Computed values

## Hf2Zr2N3 (space group P-1, no. 2), O_N (next to 2 Hf and 4 Zr), substitution level 1/12
HSE06 hybrid DFT results
density of states within about 0.4 eV of the Fermi energy: 0.316 states/eV per atom

## ZrPtIn5 (space group P4/mmm, no. 123)
DFT-LDA results
density of states within about 0.4 eV of the Fermi energy: 0.474 states/eV per atom